Ge3Sb2Se3Te3 (C2/m), +2.4% (001) biaxial strain | GGA-PBEsol | density of states N(E) averaged over approximately E_F ± 0.4 eV 0.291 states/eV per atom | strain energy per atom 9.426 meV atom⁻¹ | average of the two in-plane principal stresses (tension taken as positive) 2.356 GPa
t-hafnium(IV) oxide, (001) biaxial strain, ε_∥ = -1.5%, ε_⊥ = 0 | GGA-PBE (remark: doubtful) | directionally averaged hole effective mass (harmonic mean) 1.181 m₀
MoNbN2 (Cm), -2% (001) biaxial strain | GGA-PBEsol | lattice parameter a 12.20 Å | unit-cell edge length b 2.820 Å | cell length c 7.613 Å | ρ_calc 9.082 g/cm^3 | mean NN distance 2.135 Å | shortest Nb–X distance (X in the first shell) 2.138 Å
GaIn4As3N8 (P3m1) | PET-OMAD-S (machine-learned potential) (remark: without LO-TO splitting) | highest optical phonon frequency at Γ 617 1/cm
Al8P7As (Cm), +1% (010) biaxial strain | PET-OMAD-S (machine-learned potential) | volume per atom 21.6 Å³ per atom
TiWO4 (Cmmm), +3% strain applied along the [010] axis | PET-MAD-S 1.6 (machine-learned potential) | volume per atom 11.0 Å³ per atom
ZnMg3O4 (Cmmm), -1.2% (001) biaxial strain | GGA-PBE | lowest zone-center optical phonon frequency (negative if imaginary) 147.3 1/cm | relative permittivity ε_r (electronic contribution, averaged over directions) 3.651
PdIr2 (I4/mmm), -0.8% (001) biaxial strain | GGA-PBEsol | volume per atom 14.1 Å³ per atom
MoWTe4, ultrathin sheet, +6% uniaxial strain along the shortest lattice vector, other dimensions fixed | GGA-PBE | electron band mass 0.38 m₀
Sc2YLaO6 (Pm), at a pressure of 3 GPa | GGA-PBE | longest Sc–neighbour distance in the first coordination sphere 2.341 Å | ΔV/V_0 -2.415 %
TiCo6SiGe5 (P6mm), at a pressure of 10 GPa | GGA-PBEsol | magnetic moment per atom 0.03 μB/atom
W2N (ditungsten nitride) (P-31m), -2% (0001) biaxial strain | GGA-PBE | density of states N(E) averaged over approximately E_F ± 0.2 eV 0.681 states/eV per atom | average of the two in-plane principal stresses (tension taken as positive) -3.695 GPa
InCu4Y (F-43m) | PET-OMat-S (machine-learned potential) | formation energy per atom -0.28 eV atom⁻¹
Re4SeTe7 (P3m1) | rev-vdW-DF2 | density of states N(E) averaged over approximately E_F ± 0.4 eV 0.829 states/eV per atom
NbRuCo2 (P4/mmm) | PET-OMat-S (machine-learned potential) | isotropic shear modulus μ (Hill approximation) 114.4 GPa | VRH Young's modulus 293.3 GPa | elastic tensor component C11 324.1 GPa | elastic tensor component C12 202.1 GPa | elastic tensor component C13 160.2 GPa | elastic tensor component C33 327.1 GPa
chalcostibite-type copper antimony diselenide, -2.4% (010) biaxial strain | PET-MAD-S 1.6 (machine-learned potential) | volume per atom 23.5 Å³ per atom
Y2GaInN4 (P-42m) | GGA-PBEsol (remark: without LO-TO splitting) | highest optical phonon frequency at Γ 599 1/cm
cubic BaTiO3 (Pm-3m), -3.6% uniaxial strain along [111] | revPBE | strain energy per atom 16.11 meV atom⁻¹ | tension-positive uniaxial stress -10.90 GPa
TaFePb4O8 (Cmmm) | PBE+U | magnetic moment per atom 0.36 μB/atom
TaWSe4, sheet, +1.2% uniaxial strain along a shortest lattice vector | MACE-MPA-0 (machine-learned potential) | strain energy per atom 1.155 meV atom⁻¹ | uniaxial membrane stress (negative in compression) 0.933 N/m
Zr3Si3N8 (R3), -3% (0001) biaxial strain | GGA-PBEsol | lattice parameter a 8.910 Å | cell length c 6.818 Å | ρ_calc 4.994 g/cm^3 | mean NN distance 1.801 Å | shortest Zr–X distance (X in the first shell) 1.979 Å | longest Zr–neighbour distance in the first coordination sphere 2.253 Å
NbHfO4 (Pmmn), +1% (001) biaxial strain | GGA-PBE | longest O–neighbour distance in the first coordination sphere 2.075 Å | relative change in the (001) interplanar spacing -0.530 %
LaNd (R-3m), -0.75% (0001) biaxial strain | GGA-PBE | lattice parameter a 3.654 Å | cell length c 18.20 Å | ρ_calc 6.701 g/cm^3 | mean NN distance 3.654 Å | shortest La–X distance (X in the first shell) 3.654 Å | longest La–neighbour distance in the first coordination sphere 3.695 Å
Cu3AgPt (R3m) | GGA-PBE | formation energy per atom -0.01 eV atom⁻¹